## non-crystalline Si3N4 with surface concentrations [NH2] = 4.3 nm⁻² and [NH] = 4.3 nm⁻², etch step (*N)2SiF2 + HF(g) + HF(g) → (*N)SiF3 + *NH + HF(g) (HF breaking the Si-N back bond, with a second HF as the proton's relay; once the site has reacted with 1 HF), at the Si that starts bonded to F at 1.59, F at 1.60, N at 1.71 and N at 1.73 Å, whose 1.71 Å bond breaks, 1.16 nm² cell
rev-vdW-DF2//r²SCAN+rVV10 results
remark: not checked against measurements; one patch of a glass that a learned potential made; one site of one small amorphous model; the surface is metastable, as it has a lower form
reaction energy (from the separated reactants to the separated products, at the best site found): -1.33 eV

## sapphire (Al2O3), F-N pair (F(O)–N(O)), charge +1, spin 1/2, about C1 symmetry, nucleus: Al with 5 O at 1.87 to 1.99 Å and 1 N at 1.93 Å, 1.93 Å from the atom with the most spin
r²SCAN on HSE06 geometries results
remark: the isotropic part lacks core polarization
isotropic ²⁷Al hyperfine coupling a: -16.4 MHz
axial ²⁷Al hyperfine coupling b (A∥ = a + 2b): 1.87 MHz

## amorphous 2:1:1 indium-gallium-zinc oxide, Ga atom (bonded to 5 O; 3.46 Å from the defect) at an O vacancy (charge +2; the missing O was bonded to 2 In and 1 Ga; nearest metals In at 2.0 Å, In at 2.3 Å, Ga at 2.5 Å, In at 3.1 Å and In at 3.4 Å)
LAK on r²SCAN geometries results
remark: such values missed their lab check; a learned potential made the glass; includes a lasting rearrangement of the glass
quadrupole coupling C_Q of ⁷¹Ga: -22.4 MHz

## the aqueous cleavage of the Si-N bond of SiF3-N(SiH3)2 (a cluster model of silicon nitride) by acetic acid, 3 further explicit waters, etchant at 1 mol/L, associative path
PBE0-D3(BJ)/SMD//B3LYP-D4 results
remark: this method missed its lab check; another of the molecules may react from a side branch more easily; ωB97M-V's Si-N barriers are far below those from measured etch rates
Gibbs energy barrier at 25 °C (largest rise from the reactants or any minimum reached first): 44.0 kJ/mol
log10 of the Eyring rate per bond in s⁻¹ (25 °C, 1 mol/L of etchant): 5.1

## Pt(111) clean surface, reaction F* + BF2* → BF3 (ligand's removal by a reducing agent's fragment; following BF3 → BF2* + F*; the grafted B is bonded to one Pt of the surface), 1.07 nm² cell
r²SCAN+rVV10 results
remark: not checked against measurements; its electronic state is in doubt; the saddle may be that of another motion
activation barrier: 0.15 eV
reverse barrier (from the adsorbed products): 1.38 eV
overall barrier (largest rise from any state to a later one, desorption included): 0.34 eV

## aqueous reaction SiF3-NHSiH3 + H3PO4 + H3O⁺ (Si–N cleavage, silicon nitride cluster model), 3 further explicit waters, etchant at 1 mol/L, its parts already together, associative path
LC-ωPBE-D3(BJ)/SMD//B3LYP-D4 results
remark: this method missed its lab check
Gibbs energy of the fourth transition state relative to the separated reactants (Si-N breaks and H transfer, 25 °C): 22.5 kJ/mol
Gibbs energy of the product complex relative to the separated reactants (25 °C): -36.9 kJ/mol

## baddeleyite-type HfO2, Tc substitutional on Hf, charge +2, spin 1/2, about C1 symmetry, nucleus: Hf with 7 O at 2.02 to 2.27 Å, 3.32 Å from the atom with the most spin
HSE results
remark: hardly checked against measurements for such a metal; the isotropic part lacks core polarization
isotropic ¹⁷⁷Hf hyperfine coupling a: 8.16 MHz
axial ¹⁷⁷Hf hyperfine coupling b (A∥ = a + 2b): 0.73 MHz

## (101) face of α-cristobalite (SiO2) bearing 4.9 single silanols (≡Si–OH) per square nanometre, reaction O-H* + SiHMe3 → O-SiMe3* + H2 (first ligand exchange), 1.63 nm² cell
transition-state theory on HSE06-D3(BJ)//r²SCAN+rVV10 with a ωB97M-V cluster correction results
remark: r2SCAN+rVV10 missed its lab check on barriers
log10 of the rate constant of crossing the barrier in s⁻¹ (from the adsorbed state, 300 °C): -2.7
log10 of the rate constant of crossing the barrier in s⁻¹ (from the adsorbed state, 400 °C): -0.6

## amorphous 3:1:1 indium-gallium-zinc oxide, O atom (bonded to 3 In; 3.09 Å from the defect) at an O vacancy (charge +2; the missing O was bonded to 1 In and 2 Ga; nearest metals Ga at 2.1 Å, Ga at 2.2 Å, In at 2.8 Å, In at 3.4 Å and In at 3.5 Å)
HSE06 on r²SCAN geometries results
remark: such values missed their lab check; a learned potential made the glass
quadrupole coupling C_Q of ¹⁷O: 4.28 MHz

## wurtzite AlN(0001) capacitor with short-circuited Pt(111) electrodes, 8 cation planes thick, fcc Pt strained to fit the film, abrupt single-domain model, with 1 N added for each outermost cation at its top interface, polarized toward the top interface
r²SCAN+rVV10 results
remark: not checked against measurements
mean out-of-plane polar cation-anion offset in the bulk: 0.59 Å

## a-Ga-Zn-O (cation ratio Ga:Zn = 2:1), Ga atom (bonded to 4 O; 3.92 Å from the defect) at an O vacancy (charge 0; the missing O was bonded to 2 Ga and 1 Zn; nearest metals Ga at 1.5 Å, Ga at 1.6 Å, Zn at 2.4 Å, Zn at 3.1 Å and Ga at 3.2 Å)
LAK on r²SCAN geometries results
remark: such values missed their lab check; a learned potential made the glass
quadrupole coupling C_Q of ⁷¹Ga: -14.3 MHz

## surface step Rh(CH2CHCH2)(CH2CHCH)(ads) → Rh(CH2CHCH2)(ads) + CH2CHCH(ads) on Al/Rh-terminated RhAl(110) with a preadsorbed I coverage of 3.0 nm⁻², 1.01 nm² cell
RPBE//rev-vdW-DF2 results
remark: this method puts whole depositions too far uphill
reaction energy (each species adsorbed separately): 0.11 eV